(0001)-oriented wurtzite-type Ga0.67Sc0.33N between Re(0001) electrodes at zero bias (8-cation-layer film, minority cations ordered in zigzag chains, hcp-Re electrodes strained to the film lattice, monodomain) was studied in r²SCAN+rVV10 (remark: not checked against measurements; an interface reacted), where its out-of-plane polarization in the film's middle as a share of the bulk's equals 101 %. Within r²SCAN+rVV10, a capacitor at V = 0 (film: wurtzite Al0.67Sc0.33N (0001), both electrodes: TiN (111) with Ti termination) (8 cation planes thick, ordered alloy with zigzag chains of the rarer cation, rock-salt TiN strained to fit the film, single domain, with 1/3 O added for each outermost cation at its top interface, polarized toward the top interface) (remark: not checked against measurements; the electrode is strained by up to 5.6%) is found to have an out-of-plane polarization in the film's middle as a share of the bulk's of 104 %. a shorted capacitor with a tetragonal PbTiO3 (001) ferroelectric layer (P4mm) on SrRuO3(001) with SrO termination and under Pd(001) (17 cation planes thick, ending in TiO2, cubic perovskite SrRuO3 and fcc Pd strained to fit the film, abrupt single-domain model, polarized toward the top interface) was studied in r²SCAN+rVV10 (remark: not checked against measurements; a band edge is near the Fermi level in r2SCAN+rVV10, so carriers may spill into the film), where its out-of-plane polarization in the film's middle as a share of the bulk's equals 47 %. Within r²SCAN+rVV10, a short-circuited NiAl/PbZr0.5Ti0.5O3/NiAl (001) heterostructure with Ni-terminated NiAl and with PbZr0.5Ti0.5O3 in the tetragonal P4mm phase (16 cation planes thick, ending in (Zr,Ti)O2 below and PbO above, ordered alloy, CsCl-type NiAl strained to fit the film, abrupt single-domain model, polarized toward the top interface) (remark: not checked against measurements) is found to have an out-of-plane polarization in the film's middle as a share of the bulk's of 95 %. a zero-bias junction of FE Hf0.5Zr0.5O2(001) (Pca2_1) with Ti-terminated TiN(111) on both sides (8 cation planes thick, ordered alloy, rock-salt TiN strained to fit the film, abrupt single-domain model, polarization counted from cubic fluorite, with Sc in place of all the outermost cations and 1/2 O removed for each outermost cation at its top interface, polarized away from the top interface) was studied in r²SCAN+rVV10 (remark: not checked against measurements; the film became distorted at an interface), where its out-of-plane polarization in the film's middle as a share of the bulk's equals 70 %. wurtzite Al0.75Y0.25N(0001) sandwiched between short-circuited Zr-terminated ZrB2(0001) electrodes (8-cation-plane alloy film, zigzag-chain minority-cation order, AlB2-type ZrB2 strained to match, abrupt contacts, single-domain state) was studied in r²SCAN+rVV10 (remark: not checked against measurements; the electrode is strained by up to 5.6%; carriers spilled into the film in r2SCAN+rVV10, so barriers and fields reflect a pinned band edge, not the interface), where its out-of-plane polarization in the film's middle as a share of the bulk's equals 107 %. Within r²SCAN+rVV10, a shorted capacitor of polar (Pca21) ZrO2 (001) between Cr(110) electrodes (8 cation planes thick, bcc Cr strained to fit the film, abrupt single-domain model, polarization counted from cubic fluorite) (remark: not checked against measurements) is found to have an out-of-plane polarization in the film's middle as a share of the bulk's of 95 %. Within r²SCAN+rVV10, a short-circuited CoAl/PbZr0.5Ti0.5O3/CoAl (001) heterostructure with Co-terminated CoAl and with PbZr0.5Ti0.5O3 in the tetragonal P4mm phase (16 cation planes thick, ending in (Zr,Ti)O2 below and PbO above, ordered alloy, CsCl-type CoAl strained to fit the film, abrupt single-domain model, polarized toward the top interface) (remark: not checked against measurements) is found to have an out-of-plane polarization in the film's middle as a share of the bulk's of 92 %.